{"formula": "MnInSn2Se5", "sg": "Cmc21, no. 36", "case": "119Sn Mössbauer spectroscopy", "xc": "r2SCAN+rVV10", "⟨δ⟩ relative to CaSnO3 or SnO2 [mm/s]": 3.39}
{"formula": "NbSn5", "sg": "Pmma, no. 51", "case": "119Sn Mössbauer spectroscopy", "xc": "r²SCAN", "⟨δ⟩ relative to CaSnO3 or SnO2 [mm/s]": 2.36}
{"formula": "Nd3Ag4Sn4", "sg": "Immm", "case": "119Sn Mössbauer spectrum", "xc": "r²SCAN", "⟨δ⟩ relative to CaSnO3 or SnO2 [mm/s]": 1.77}
{"formula": "La3InSn3", "sg": "C2/m, no. 12", "case": "119Sn Mössbauer spectroscopy", "xc": "r²SCAN", "⟨δ⟩ relative to CaSnO3 or SnO2 [mm/s]": 2.00}
{"formula": "MgNi2Sn4", "sg": "R-3m, no. 166", "case": "119Sn Mössbauer spectroscopy", "xc": "r²SCAN", "⟨δ⟩ relative to CaSnO3 or SnO2 [mm/s]": 1.91}
{"formula": "Yb3CoSn6", "sg": "Cmcm", "case": "119Sn Mössbauer spectrum", "xc": "r²SCAN", "⟨δ⟩ relative to CaSnO3 or SnO2 [mm/s]": 2.11}
{"formula": "Y4PdSn8", "sg": "Pmm2", "case": "119Sn Mössbauer spectrum", "xc": "r²SCAN", "⟨δ⟩ relative to CaSnO3 or SnO2 [mm/s]": 2.07}
{"formula": "CaLaPdSn2", "sg": "C2/m, no. 12", "case": "119Sn Mössbauer spectroscopy", "xc": "r²SCAN", "⟨δ⟩ relative to CaSnO3 or SnO2 [mm/s]": 1.87}
{"formula": "Ca6SnGe2", "sg": "Immm, no. 71", "case": "119Sn Mössbauer spectroscopy", "xc": "r²SCAN", "⟨δ⟩ relative to CaSnO3 or SnO2 [mm/s]": 1.92}
{"formula": "Ca3Pt2Sn7", "sg": "Cmmm, no. 65", "case": "119Sn Mössbauer spectroscopy", "xc": "r²SCAN", "⟨δ⟩ relative to CaSnO3 or SnO2 [mm/s]": 2.16}
{"formula": "In4Sn3O12", "sg": "P-1, no. 2", "case": "119Sn Mössbauer spectroscopy", "xc": "r²SCAN", "⟨δ⟩ relative to CaSnO3 or SnO2 [mm/s]": 0.16}
{"formula": "Sr2Pt4CuSn3", "sg": "P-4m2, no. 115", "case": "119Sn Mössbauer spectroscopy", "xc": "r²SCAN", "⟨δ⟩ relative to CaSnO3 or SnO2 [mm/s]": 1.67}